Crystal  Symmetry  Theory  Remark  Result
Rh7Zr3Si4  No. 12  DFT-r2SCAN  -  reflectance (450 nm) 52 %; reflectance (550 nm) 53 %; reflectance (633 nm) 55 %; reflectance (650 nm) 55 %
AuPd5Si  No. 123  DFT-r2SCAN  -  reflectance (450 nm) 50 %; reflectance (550 nm) 57 %; reflectance (633 nm) 60 %; reflectance (650 nm) 61 %
Fe4Rh3Pt2  C2/m  DFT-r2SCAN  -  elastic constant (C11) 302 GPa; elastic constant (C12) 206 GPa; elastic constant (C13) 148 GPa; elastic constant (C22) 287 GPa; elastic constant (C23) 155 GPa; elastic constant (C33) 342 GPa
PaNd2Cs2Se6  No. 12  r2SCAN+rVV10  4f levels left out  energy above hull 7 meV/atom; density 5.20 g/cm³; net moment without 4f moments 1 μB per formula unit; formation energy with spin-orbit coupling -1.911 eV/atom
FeLi4SbPo2O12  No. 1  DFT-r2SCAN  -  mean Bader basin volume (Li) 3.0 Å³; mean Bader basin volume (Fe) 7.5 Å³; mean Bader basin volume (Sb) 9.0 Å³; mean Bader basin volume (Po) 12.1 Å³; mean Bader basin volume (O) 13.5 Å³
CsKN2O6  No. 15  DFT-HSE06  -  calculated least direct gap 5.21 eV; calculated band gap with spin-orbit coupling 5.21 eV
Ca2K2PoO6  No. 12  DFT-HSE06  -  calculated least direct gap 3.45 eV; calculated band gap with spin-orbit coupling 3.25 eV; calculated least direct gap with spin-orbit coupling 3.48 eV
Al3CoTi12  No. 123  DFT-r2SCAN  -  net magnetic moment 0.00 μB/atom